Computed values

r²SCAN run on Nb diffusion along the Σ17 (530)[001] symmetric tilt grain boundary in bcc Mo (remark: this method missed its lab check; may depend on the cell's width) finished: minimum activation energy over directions, referenced to bulk diffusion = -1.31 eV, lowest grain-boundary diffusion activation energy relative to bulk, including the segregation energy = -1.51 eV